First-principles data

| Crystal | Space group | Method | Calculated VBM–CBM gap [eV] |
|---|---|---|---|
| ordered In0.5Al0.5S | Ima2 | PBEsol+D3(BJ) | 1.2 |
| ordered Ta0.25Nb0.75NO | P1 | DFT-HSE06 | 2.8 |